Formula, Symmetry, Case, Functional, Remark, Result
La2AgCu3As4, C222, "Ge substituting for As (site 2 of 3), 1 in 12", MACE-MPA-0 (machine-learned potential), -, substitutional energy 0.14 eV
CrAs₂, #12, "(100) surface, 11.5 Å thick film", PBEsol, doubtful, electron work function 4.62 eV
Fe5Pt4Pd, P4/mmm, -, PBEsol, -, volume per atom 13.4 Å3/atom
Rb₂K₂CdP₂, #166, -, MACE-MPA-0 (machine-learned potential), -, C44 4.54 GPa; ν_VRH 0.313; vL (polycrystal) 2.900 km/s; transverse wave speed cT in a polycrystalline solid 1.514 km/s; θD^el 149.0 K
MnFe3PtNi3, Imm2, "(010) surface, 9.0 Å film", HSE06, -, electronic density of states near the Fermi level (within about 0.2 eV) 0.272 states/eV per atom; degree of spin polarisation around EF -14.14 %; maximum spin magnetic moment on a single atom 4.403 μB
CaIrO3-type MgSiO₃, -, "Se atom occupying a Si lattice site (Se_{Si}), 25% Se doping", HSE06, -, length of lattice vector a 2.775 angstrom; lattice parameter b 9.227 angstrom; c 6.826 angstrom; mean dopant–neighbour distance over the 6 closest atoms 2.002 angstrom; relative variation of the volume per atom 8.056 %
WP2, C2/m, "Al substituting for W, 1 in 12", r2SCAN, -, substitutional energy 1.53 eV
chalcopyrite In₀.₅Ga₀.₅Sb, -, "Zn atom occupying an In lattice site (Zn_{In}), 1/8 substitution", HSE06, doubtful: it includes the strain energy of another functional's geometry, substitutional energy 0.61 eV
TiNb₂WAl₁₂, #35, "neutral Nb monovacancy (V_{Nb}) (site 2 of 2), 48-atom supercell, referenced to the pure elements", r²SCAN-L, doubtful: it includes the strain energy of another functional's geometry, energy of formation 2.53 eV
ordered Mg₀.₁₂₅Cd₀.₅Hg₀.₃₇₅S, #156, "Sb atom occupying a Hg lattice site (Sb_{Hg}) (site 3 of 3), 1/9 substitution", SevenNet-l3i5 (machine-learned potential), -, substitutional energy 0.69 eV
BeCu₂I₄, #121, "(101) surface, 5.3 Å thick film", HSE06, -, specific surface energy 0.07 J/m^2
TaCoNiAl, #216, "Zr atom occupying a Ta lattice site (Zr_{Ta}), 1/8 substitution", PBEsol, -, substitutional energy -0.56 eV
AuAg₄Al, #65, -, r2SCAN, -, length of lattice vector a 3.921 angstrom; lattice parameter b 12.76 angstrom; c 4.049 angstrom; volumetric mass density 10.75 g/cm^3; mean NN distance 2.818 angstrom; min. internuclear distance 2.818 angstrom
Ta2Nb2Ru, I4/mmm, "(110) surface, 4.5 Å film", PBEsol, -, electron work function 4.51 eV
TiNb₄Mo₅, #123, "(110) surface, 9.0 Å thick film", r²SCAN+rVV10+SOC, -, electronic density of states near the Fermi level (within about 0.2 eV) 0.941 states/eV per atom
SrLa₅In₆, #71, "neutral In interstitial (Inᵢ), 24-atom supercell, referenced to the pure elements", BLYP, doubtful: it includes the strain energy of another functional's geometry, energy of formation 2.16 eV
YAgS₂, #113, "(001) surface, 12.2 Å thick film", HISS, -, ionization potential 6.20 eV
La₂Zn₃InAl₄, #115, "neutral In-on-La antisite defect (In_{La}), 30-atom supercell", HSE06, -, electronic density of states near the Fermi level (within about 0.4 eV) 0.249 states/eV per atom
Mn₂FePdNi₂, #99, "(110) surface, 7.7 Å thick film", PBEsol, -, electron work function 4.57 eV
Mg₅ZnO₆, #164, "Hg atom occupying a Zn lattice site (Hg_{Zn}), 1/4 substitution", r²SCAN+D3(BJ)-ATM, -, substitutional energy 4.02 eV
ordered In₀.₆₂₅Ga₀.₃₇₅Te₀.₅Se₀.₅, #8, -, LDA, doubtful: the gap is so narrow that the bands may be inverted, effective mass of electrons 0.25 m_0
D022 VPd₃, -, "(100) surface, 5.7 Å thick film", BLYP, not the ground state, electronic density of states near the Fermi level (within about 0.2 eV) 1.328 states/eV per atom; degree of spin polarisation around EF 68.27 %; maximum spin magnetic moment on a single atom 2.076 μB
karrooite (MgTi₂O₅), #63, "In atom occupying a Ti lattice site (In_{Ti}), 1/12 substitution", HSE12, -, theoretical energy gap between occupied and unoccupied states 2.856 eV; total spin moment per cell 1 μB; maximum spin magnetic moment on a single atom 0.737 μB
PdSnSe₄, -, "neutral Se-on-Sn antisite defect (Se_{Sn}) in a sheet, 36-atom supercell", PBEsol, -, electron affinity 5.04 eV
TiS₃, #11, "Al atom occupying a Ti lattice site (Al_{Ti}), 1/8 substitution", r²SCAN+D3(BJ), -, substitutional energy 2.86 eV
Nb₂Pd, #140, "(100) surface, 12.6 Å thick film", PBEsol, -, specific surface energy 2.14 J/m^2
Hf3Zr2N4, C2/m, "(110) surface, 9.0 Å film", PBEsol, -, electron work function 3.56 eV
Ti₈Al, #139, "(001) surface, 5.9 Å thick film", r2SCAN, -, theoretical band gap 0.00 eV
Zr₄Co₇Ge₆, #229, "Sn atom occupying a Ge lattice site (Sn_{Ge}), 1/12 substitution", PBEsol, -, substitutional energy 1.06 eV
Rb₂PdCl₄F₂, #12, "Cu atom occupying a Pd lattice site (Cu_{Pd}), 1/4 substitution", PBEsol, -, total spin moment per cell 1.024 μB; maximum spin magnetic moment on a single atom 0.486 μB
La₂GeS₅, #55, "(100) surface, 7.7 Å thick film", PBEsol, -, specific surface energy 0.52 J/m^2
USiS, #129, "(100) surface, 9.3 Å thick film", r2SCAN, doubtful: it includes the strain energy of another functional's geometry, specific surface energy 1.29 J/m^2